Computed values

orthorhombic Pr3SbO7 (001) (Cmcm) (2 O termination above PrSb, from the bulk band edges) was studied in HSE06 (remark: 4f levels left out), where its ionization energy equals 6.6 eV. langasite-type La3Ga5HfO14 (10-10) (O termination above GaO, from the bulk band edges) was studied in HSE06, where its ionization energy equals 7.7 eV.